First-principles data

r²SCAN shifted to the HSE06 gap predicts that Mg$_9$Si$_5$ (R-3, no. 148) has a refractive index at long wavelengths of 4.95, an electronic permittivity of 24.5, a refractive index at 589 nm of 5.70, a birefringence at long wavelengths of 0.067, a birefringence at 589 nm of 1.155 and an onset of direct absorption at 1 per μm of 0.85 eV. r²SCAN shifted to the HSE06 gap gives NdSmO$_4$ (Cm, no. 8) a refractive index at long wavelengths of 1.95, an electronic permittivity of 3.82, a refractive index at 589 nm of 1.98, a birefringence at long wavelengths of 0.109, a birefringence at 589 nm of 0.117 and a Abbe number of 44. r²SCAN shifted to the HSE06 gap gives W$_2$PrRbO$_8$ (C2/c, no. 15) a refractive index at long wavelengths of 2.03, an electronic permittivity of 4.14, a refractive index at 589 nm of 2.08, a birefringence at long wavelengths of 0.041, a birefringence at 589 nm of 0.044 and a Abbe number of 32. r²SCAN shifted to the HSE06 gap predicts that Sr$_4$NF$_5$ (Immm, no. 71) has a refractive index at long wavelengths of 1.70, an electronic permittivity of 2.88, a refractive index at 589 nm of 1.75, a birefringence at long wavelengths of 0.022, a birefringence at 589 nm of 0.038 and a Abbe number of 15. r²SCAN shifted to the HSE06 gap gives potassium tetrafluorogallate (Cmcm, no. 63) a refractive index at long wavelengths of 1.41, an electronic permittivity of 1.97, a refractive index at 589 nm of 1.41, a birefringence at long wavelengths of 0.008, a birefringence at 589 nm of 0.008 and a Abbe number of 100. r²SCAN+rVV10 shifted to the HSE06 gap predicts that thallium(III) bromide (C2/m, no. 12) has a refractive index at long wavelengths of 2.22, an electronic permittivity of 4.93, a refractive index at 589 nm of 2.42, a birefringence at long wavelengths of 0.018, a birefringence at 589 nm of 0.037 and an onset of direct absorption at 1 per μm of 2.53 eV. r²SCAN shifted to the HSE06 gap gives ZrAs2O7 (P21/c) a refractive index at long wavelengths of 1.69, an electronic permittivity of 2.87, a refractive index at 589 nm of 1.72, a birefringence at long wavelengths of 0.022, a birefringence at 589 nm of 0.023 and a Abbe number of 45. r²SCAN+rVV10 shifted to the HSE06 gap gives C5H10ErNO8 (P21) a refractive index at long wavelengths of 1.62, an electronic permittivity of 2.64, a refractive index at 589 nm of 1.64, a birefringence at long wavelengths of 0.043, a birefringence at 589 nm of 0.046 and a Abbe number of 58.